First-principles data

MACE-MPA-0 (machine-learned potential) gives the (110) surface of MgHfZrAg (space group P4mm) (6.7 Å film) a surface formation energy of 1.30 J/m^2. DFT (PBEsol) gives a neutral C vacancy (5-fold site) in RbC (space group Pnma) (32-atom cell) (remark: doubtful: two programs disagree under PBEsol) a highest spin magnetic moment among all atomic sites of 1.517 μB. r2SCAN+D4 gives an Au substitutional on In in rhombohedral In₂O₃ (6.25% Au-doped) a net spin magnetization integrated over the cell of 2 μB and a highest spin magnetic moment among all atomic sites of 0.890 μB. r2SCAN+rVV10 predicts that Mo1 Te2 (space group P6̄m2) has a hole conductivity effective mass (directional harmonic mean) of 1.770 m_0. optB86b-vdW predicts that the (101) Co5 Cr1 Ga4 surface (space group P4/mmm) (slab thickness = 8.3 Å) has a vacuum work function of 4.39 eV. r2SCAN meta-GGA predicts that Ca3MgO12 (space group C2) has a V/N of 11.4 A^3/atom. r2SCAN+D3(BJ)-ATM gives a F substitutional on O (2-fold site) in Ba1 Cl1 O3 V1 (space group Pnma) (1 of 24 replaced) a net spin magnetization integrated over the cell of 1 μB and a highest spin magnetic moment among all atomic sites of 0.784 μB. PET-OMat-S (machine-learned potential) gives Cr2 Nb6 Sn1 (space group Imm2) a V/N of 17.3 A^3/atom. HSE06 hybrid DFT predicts that a neutral Al vacancy (site 1 of 2) in InAl3Sb4 (space group I-42m) (32-atom cell) has a calculated width of the largest electronic gap close to EF of 1.145 eV and a calculated HOMO-LUMO energy gap ΔEHL of 0.000 eV. HSE06 hybrid DFT gives the (112̄0) As2 C2 Hf1 Ta3 surface (space group P3m1) (slab thickness = 8.3 Å) (remark: doubtful: it includes the strain energy of another functional's geometry) a surface formation energy of 2.55 J/m^2. r2SCAN meta-GGA predicts that a Cu substitutional on Zn in Ag1 In1 S4 Zn2 (space group I4̄2m) (1 of 10 replaced) has a net spin magnetization integrated over the cell of 1 μB and a highest spin magnetic moment among all atomic sites of 0.336 μB. r2SCAN+rVV10 predicts that the (101̄0) Cu2 Ga1 Pd1 Sc4 surface (space group R3̄m) (slab thickness = 6.6 Å) has a vacuum work function of 3.46 eV.